{"compound": "a-InGaZnO (In:Ga:Zn = 1:3:2)", "system": "Zn atom (bonded to 4 O at 1.88 to 2.18 Å), quenched sample no. 5, free of defects", "method": "r²SCAN with semicore states", "remark": "such values missed their lab check; a learned potential made the glass; the sign means little, as η is near 1", "⁶⁷Zn NMR quadrupolar coupling parameter C_Q [MHz]": 27.9}
{"compound": "a free-standing (10-10) film of 6 cation layers cut from wurtzite (P63mc) ZnO", "system": "2×1 cell, bare", "method": "one-shot HSE06 on r²SCAN+rVV10 orbitals and geometries", "remark": "this method missed its lab check; the k-mesh can miss a band edge", "ionisation potential from the bulk valence band maximum averaged over the two faces [eV]": 7.31}
{"compound": "individual Rh ad-atom on Rh(111) whose topmost layer has one in four atoms replaced by Ge", "method": "transition-state theory on r²SCAN+rVV10 with PBEsol's prefactor", "remark": "not checked against measurements; the slab's magnetism may be an artefact; the added element's arrangement is assumed", "surface-diffusion hop rate per path, lowest-barrier direction, 25 °C [s⁻¹]": 130, "surface-diffusion hop rate per path, lowest-barrier direction, 100 °C [s⁻¹]": 16000, "surface-diffusion hop rate per path, lowest-barrier direction, 250 °C [s⁻¹]": 3.8e+06, "surface-diffusion hop rate per path, lowest-barrier direction, 400 °C [s⁻¹]": 7.9e+07}
{"compound": "YAl₃N₄", "space_group": "Cm, No. 8", "system": "Sn-on-Al substitution, ordered alloy, Wyckoff position 2a, neighbors: 4 N, mean distance 1.96 Å, optimal growth conditions for incorporation on this site, element-referenced chemical potentials Sn: 0 eV, Al: -2.23 eV", "method": "r²SCAN with HSE06 band edges", "remark": "the host itself is unstable; the chemical potentials are unsure; not checked against measurements", "defect formation energy of the +1 charge state for EF at the valence band edge [eV]": -1.16, "defect formation energy of the -1 charge state for EF at the valence band edge [eV]": 4.43, "defect formation energy of the -2 charge state for EF at the valence band edge [eV]": 8.23, "defect formation energy of the -3 charge state for EF at the valence band edge [eV]": 12.05}
{"compound": "outward diffusion of N at the Ru(0001) surface", "system": "the most weakly bound atom of an adsorbed layer of 5.2 N atoms/nm² (3 per cell), with the others left on the surface, from its most stable site 2.15 to 4.3 Å deep to that up to 2.15 Å deep", "method": "rev-vdW-DF2 + harmonic transition-state theory", "remark": "not checked against measurements", "log₁₀[k(200 °C)/s⁻¹]": -1.8, "log₁₀[k(300 °C)/s⁻¹]": 0.8, "log₁₀[k(400 °C)/s⁻¹]": 2.6}
{"compound": "H-terminated Si(001)-(2×1) except at the reaction site", "system": "reaction NH3(g) → NH2* + H* (dissociative adsorption) at the two atoms of one dimer (bare Si and bare Si), 2.36 nm² slab cell", "method": "r²SCAN+rVV10", "d(N-Si) of the new bond, product [Å]": 1.73, "d(H-Si) of the new bond, product [Å]": 1.50}
{"compound": "the gas-phase dissociative ionization e⁻ + BOBr → BBr + O⁺ + 2 e⁻", "method": "r²SCAN-D4//ωB97X-D3(BJ)", "remark": "not checked against measurements", "thermochemical onset at 0 K [eV]": 22.15}
{"compound": "aqueous-phase Si–N bond breaking by HF in silicon nitride modeled by the Si(NH₂)₂(OH)-N(SiH₃)₂ cluster", "system": "microsolvated by 3 extra waters, 1 mol/L etchant, associative route", "method": "PBE0-D3(BJ)/SMD//B3LYP-D4", "remark": "this method missed its lab check; probably overstates the barrier, as another protonated group would leave first; another path, with a much lower barrier, may be taken instead; ωB97M-V's Si-N barriers are far below those from measured etch rates", "Gibbs free energy barrier at 25 °C (largest rise from the reactants or any preceding minimum) [kJ mol⁻¹]": 69.3, "log10 of the reaction rate per bond in 1/s from the Eyring equation at 25 °C with 1 M etchant": 0.7}
{"compound": "an isolated pair of neutral Ba and Hg atoms", "system": "lowest electronic state found, relative to the separate atoms", "method": "scalar-relativistic CCSD(T)", "remark": "not checked against measurements", "V(r = 1.1 Å) [eV]": 239.3, "V(r = 1.2 Å) [eV]": 156.3, "V(r = 1.3 Å) [eV]": 104.1, "V(r = 1.4 Å) [eV]": 70.58, "V(r = 1.5 Å) [eV]": 48.58, "V(r = 1.6 Å) [eV]": 33.90}
{"compound": "gas-phase reaction W(NtBu)2(NMe2)2 + H2 → W(NtBu)2H(NMe2) + HNMe2", "method": "ωB97M(2)//PBE0-D3(BJ)", "remark": "not checked against measurements", "one-step barrier height in enthalpy at 298 K with respect to the free reactants [kJ mol⁻¹]": 132.4}
{"compound": "bare Co(0001)", "system": "reaction Ru(EtCp)2 → C14H17Ru* + H* (by C-H scission; Ru(EtCp)2 = bis(ethylcyclopentadienyl)ruthenium) at a full inhibitor layer of butanal (bound by butanal → C4H7O* + ½ H2; 6.1 per nm²), less one molecule per cell,, 1.47 nm² cell, gas at 10 Pa", "method": "transition-state theory on rev-vdW-DF2//r²SCAN+rVV10", "remark": "not checked against measurements; the reference layer relaxed to a lower form; with estimated vibrations", "Arrhenius activation energy of the reaction from the adsorbed state at 250 °C [eV]": 1.46, "log10(k/s⁻¹) from the adsorbed state at 250 °C": -0.9, "decadic logarithm of the reverse reaction rate constant, k in s⁻¹, at 250 °C": 9.8, "log10 of the reactive sticking coefficient at 250 °C": -16.3}
{"compound": "PdSi", "space_group": "Pnma, No. 62", "system": "random substitution of palladium by silicon, Pd-site fraction 12%, overall site fraction 6.2/100, no phonons, direction-averaged", "method": "r²SCAN + Kubo-Greenwood on PBEsol geometries", "remark": "not checked against measurements; a cell changed shape, which a film might not allow", "residual resistivity ρ0 [μΩ·cm]": 109, "residual resistivity per unit defect concentration [μΩ cm per % of sites]": 17}
{"compound": "SiF₂I* → SiF₂* + I* on the Si-terminated CoSi₂(111) surface", "method": "r²SCAN+rVV10//rev-vdW-DF2", "remark": "not checked against measurements", "energy of reaction with all species adsorbed separately [eV]": -0.43}
{"compound": "amorphous InGaZnO₄", "system": "O atom (bonded to 2 In and 2 Ga; 3.44 Å from the defect) at interstitial H (charge -1; as a hydroxyl; nearest metals In at 2.6 Å, Zn at 2.6 Å, Ga at 2.7 Å, Ga at 2.8 Å and In at 3.0 Å)", "method": "HSE06 on r²SCAN geometries", "remark": "such values missed their lab check; a learned potential made the glass; metals trap two of the electrons, and in HSE06 such forms are almost never as stable as charge +1; includes a lasting rearrangement of the glass", "C_Q(¹⁷O) [MHz]": 2.37}
{"compound": "wurtzite AlN with Mg on 2.08% of the cation sites and O on 2.08% of the anion sites", "system": "stress-free, one quasi-random Al47MgN47O cell, uniform polarization reversal through the layered hexagonal structure", "method": "DFT (PBEsol)", "remark": "the same calculation in r2SCAN+rVV10 missed its lab check; real films switch at far lower fields", "intrinsic coercive field from max. dE/dP along the path, forward switching [MV/cm]": 26.7, "intrinsic coercive field from the maximum slope of the switching path, backward [MV/cm]": 26.7}
{"compound": "hydroxyl-covered β-Ga₂O₃(010) slab with 5.8 terminal and 5.8 bridging OH per nm² of surface", "system": "surface Ga atom (bonded to 4 O, and to S of the adsorbate; 1.9 Å below the adsorbate-free surface's top heavy atom) beside the adsorbed product of the step OH* + EtSH → SEt* + H2O, at a coverage of 0.73/nm²", "method": "r²SCAN on r²SCAN+rVV10 geometries", "remark": "the product may have lower forms", "ground-state partial charge on Ga from Bader analysis [e]": 1.78, "q_Bader(Ga) with the core hole (hole charge included) [e]": 2.10}
{"compound": "Ir_2 cluster on the clean TaC(100) surface", "system": "no chemical reaction with the support", "method": "RPBE", "remark": "the same calculation in r2SCAN+rVV10 missed its lab check", "energy of the heaped or upright form less the flat-lying form [eV]": 2.18}
{"compound": "the (311) twin boundary in β-Sn", "method": "RPBE", "remark": "the same calculation in r2SCAN missed its lab check; may depend on the cell's size; the boundary is a wide layer", "GBE (grain boundary energy) [J m⁻²]": 0.211}
{"compound": "4-layer stack of H-MoTe2 in AbA BcB AbA BcB stacking", "system": "atomic planes listed from the bottom, A/B/C for anions and a/b/c for cations", "method": "r²SCAN+rVV10", "remark": "not checked against measurements", "theoretical bandgap energy [eV]": 1.03}
{"compound": "α-NbO2", "space_group": "I41/a", "system": "interstitial Pd", "method": "hybrid DFT (HSE06)", "remark": "this charge state isn't settled", "r_min(Pd–O), charge state q = +4 [Å]": 1.96, "r_min(Pd–O), charge state q = 0 [Å]": 2.00}
{"compound": "HCHO on unpassivated, bare Mo(110)", "system": "undissociated, 0.89 molecules/nm²", "method": "rev-vdW-DF2", "remark": "the same calculation in r2SCAN+rVV10 missed its lab check", "energy of adsorption, negative when adsorption is favorable [eV]": -2.40}
{"compound": "β-Si3N4", "space_group": "P63/m", "system": "S on N's site, on the 2c site with 3 Si neighbours at a mean 1.73 Å", "method": "DD-RSH-CAM", "remark": "this method missed its lab check", "maximum stable charge state, q_max [e]": 1, "lower end of the stable charge-state range [e]": -1}
{"compound": "4H-SiC", "space_group": "P6₃mc, No. 186", "system": "Sn-on-C substitution, 2b site, CN = 4 (Si), d_avg = 1.88 Å", "method": "r²SCAN with HSE06 band edges", "zero-phonon transition energy for electron capture by the q = +1 defect [eV]": 2.03, "lattice reorganization energy λ (e⁻ capture, initial q = +1) [eV]": 0.31, "average phonon energy for electron capture in charge state +1 [meV]": 84, "Huang–Rhys factor (lower bound) for electron capture in the +1 charge state": 3.7, "configuration-coordinate crossing-point barrier for electron capture by the +1 charge state [eV]": 2.39, "emission FWHM at 300 K for electron capture in charge state +1 [eV]": 0.40}
{"compound": "SiH3(NEt2) adsorbed on amorphous HfO2 with 6.7 OH per nm²", "system": "coverage 0.84 per nm², intact", "method": "ωB97M-V//r²SCAN+rVV10", "remark": "not checked against measurements; one small patch, and a learned potential made the glass", "energy of adsorption, negative when adsorption is favorable [eV]": -1.29}
{"compound": "CoSi", "space_group": "P2₁3, No. 198", "system": "substrate-free layer, 1.31 nm thick, parallel to the (100) plane, thickness 24 atomic layers, two mixed Co/Si surfaces, each cut 0.87 Å above the underlying Co/Si layer", "method": "PBEsol on rescaled r²SCAN geometries", "remark": "functionals differ widely on its moments", "DOS at EF [states/(eV atom)]": 0.529}
{"compound": "homogeneous gas reaction in which CuCl and SiH(CH₃)₃ swap ligands to yield CuH and SiCl(CH₃)₃", "method": "transition-state theory with Eckart tunneling on PBE0-D3(BJ)//ωB97X-D3(BJ)", "remark": "not checked against measurements; overstated, as the saddle lies below the reactants; the pair may be trapped as a complex", "log10 k_HPL at 100 °C (k in cm³/molecule/s)": -12.0, "log10 k_HPL at 200 °C (k in cm³/molecule/s)": -12.3, "log10 k_HPL at 300 °C (k in cm³/molecule/s)": -12.5, "log10 k_HPL at 400 °C (k in cm³/molecule/s)": -12.6}
{"compound": "a-TiO₂ (4.1 OH/nm²)", "system": "tricarbonyl(trimethylenemethane)ruthenium adsorbed on a full inhibitor layer of bis(dimethylamino)dimethylsilane (bound by SiMe2(NMe2)2 + H* → SiC4H12N* + C2H7N; 2.0 per nm²), supercell area 1.46 nm², p_gas = 10 Pa", "method": "transition-state theory on rev-vdW-DF2//r²SCAN+rVV10", "remark": "not checked against measurements; one patch of a glass that a learned potential made; with estimated vibrations", "log10 θeq of the intact molecule at 250 °C, neglecting reactions": -9.7}
{"compound": "P21/c monoclinic phase of HfO₂ with Ce dopants occupying 6.25% of cation sites", "system": "stress-free, Hf₃₀Ce₂O₆₄ SQS supercell, one configuration", "method": "r²SCAN+rVV10", "mean Born charge of cerium [e]": 5.45, "mean Born charge of hafnium [e]": 5.17, "mean Born charge of oxygen [e]": -2.59}
{"compound": "amorphous indium gallium oxide with an atomic In:Ga ratio of 2:1", "system": "O atom (bonded to 3 In and 1 Ga; 2.95 Å from the defect) at an O vacancy (charge +2; the missing O was bonded to 2 In and 1 Ga; nearest metals Ga at 1.8 Å, In at 2.5 Å, In at 2.6 Å, In at 2.9 Å and In at 3.4 Å)", "method": "DFT (r2SCAN)", "remark": "not checked against measurements; a learned potential made the glass; includes a lasting rearrangement of the glass; without the cell's charged background, about 0.2 eV higher per unit of positive charge; with the core hole its sign may differ", "initial-state O 1s core-level binding energy shift relative to the O average in the defect-free film [eV]": 0.45, "initial-state ΔBE(O 1s) vs. the same atom without the defect [eV]": 0.12}
{"compound": "Gd-for-Hf substitution at a (011)-plane 90° domain wall with head-to-tail polarization in the Pca2_1 phase of HfO₂", "system": "b–c twin boundary via (a,c,b), defect with q = -1 at (0, 0, 0) in nonpolar parent coordinates, areal defect density 1/(74 Å²), boundary migrates with O remaining in the same cation tetrahedron", "method": "LDA on r²SCAN+rVV10 geometries", "remark": "not checked against measurements", "domain-wall motion barrier without the defect, for the same wall area [eV]": 0.088}
{"compound": "a single Ag adatom on Cu(100) under 1.5% of biaxial tension", "method": "transition-state theory on PBEsol with r²SCAN+rVV10's prefactor", "remark": "not checked against measurements", "surface-diffusion hop rate per path, lowest-barrier direction, 25 °C [s⁻¹]": 16000, "surface-diffusion hop rate per path, lowest-barrier direction, 100 °C [s⁻¹]": 690000, "surface-diffusion hop rate per path, lowest-barrier direction, 250 °C [s⁻¹]": 5.2e+07, "surface-diffusion hop rate per path, lowest-barrier direction, 400 °C [s⁻¹]": 5.7e+08}
{"compound": "(0001) surface of α-quartz (SiO₂) with 9.7 geminal silanol groups per nm²", "system": "Cl atom (bonded to B; one of 3 alike) of intact adsorbed BCl3, at a coverage of 0.70/nm²", "method": "r²SCAN ΔSCF on r²SCAN+rVV10 geometries", "remark": "its lab check passed, but had no case like this", "binding energy Eb of the chlorine 2p3/2 level with respect to the vacuum level of the surface without adsorbates (calibrated to one measured line) [eV]": 204.87}